| Formula | Symmetry | System | Functional | Calculated lowest direct band-gap energy E_dir [eV] |
|---|---|---|---|---|
| 3R-MoS2 | #160 | -1% uniaxial strain parallel to [1-100] | rVV10 | 1.642 |